Calculations on alpha-quartz SiO2 [P3221] (-1% uniaxial strain along [0001]) with WC yield an E_strained − E_unstrained of 0.469 meV/atom and a σ (uniaxial, tension positive) of -0.924 GPa.
With r²SCAN, we obtain for tetragonal Ru2ThGe2 [I4/mmm, #139] (+0.8% axial strain in the [110] direction) a ⟨ε_⊥⟩ of -0.205 %.
With GGA-PBEsol, we obtain for tetragonal Fe4MnB2P [I4/mcm, #140] (-4.5% (100) biaxial strain) a DOS within ~0.4 eV of E_F of 0.921 states/eV per atom, a spin polarization around the Fermi energy of -17.56 %, a largest single-site spin moment (m_max) of 1.607 μB, an E_strained − E_unstrained of 41.08 meV/atom and a mean biaxial stress (tension positive) of -15.17 GPa.
Calculations on hexagonal Al2CuTlO4 [P-6m2, #187] with SevenNet-l3i5 (machine-learned potential) yield a bulk modulus K of 144 GPa.